Simulation summary

According to r²SCAN+U, monoclinic Co₂Fe₆VO₂₀P₃ in Pm has a bulk modulus of 139 GPa.
According to r2SCAN meta-GGA, monoclinic TiCr₂N₂ in C2/m has an energy of formation of -1.03 eV per atom.
At the G0W0@r²SCAN level, orthorhombic BaTlF₅ in Pmn2₁ shows a theoretical excess of the least direct gap over the band gap by G0W0, before the exciton of 0.00 eV.
At the r²SCAN+U level, Li4Mn8Fe3GaO16 in P-4m2 shows a largest atomic moment of 3.98 μB, a magnetisation of 0.75 T and a lead of parallel spins over the best other order of -197 meV per magnetic atom.